Q: What does r2SCAN+U give for a (101̄4)-oriented MgNiO₂ surface (R3̄m)?
A: The E_vac − E_VBM is 4.98 eV.

Task: estimate the r²SCAN result for the (11-20) surface of B6TeO12 (P6).
Answer: surface formation energy 0.34 J m⁻²

Q: What does r2SCAN+rVV10 give for ZnGeAs₂ (Pmc2₁)?
A: The density is 5.37 g/cm³, the energy relative to competing phases is 26 meV atom⁻¹ and the cohesive energy is 3.16 eV per atom.
As measured, ZnGeAs2 (chalcopyrite, I-42d) has a density of 5.32 g/cm³.

Task: estimate the r²SCAN result for InZr4N3 (P63/mmc).
Answer: lowest principal value of ρe-ph at 300 K from r2SCAN with any correction for spin-orbit interaction 60.95 micro-ohm cm